compound & case & functional & remark & quadrupole coupling C_Q of ¹⁷O [MHz] & field-gradient asymmetry η \\
\hline
a-InGaZnO4 & O atom (bonded to 1 In, 1 Ga and 1 Zn; 3.26 Å from the defect) at an O vacancy (charge +2; the missing O was bonded to 2 In and 2 Zn; nearest metals Zn at 2.0 Å, In at 2.2 Å, In at 2.5 Å, Zn at 2.6 Å and Ga at 3.1 Å) & r2SCAN & such values missed their lab check; a learned potential made the glass; includes a lasting rearrangement of the glass & 5.84 & 0.32 \\